DFT results

According to rSCAN, VIr2Ga (space group Fm-3m) has a density of states within about 0.2 eV of the Fermi level of 0.967 states/eV per atom, a mean Fermi velocity of 1.544 10⁵ m/s, a spin polarisation near the Fermi level of 95.15 % and a largest spin moment on one atom of 1.622 μB.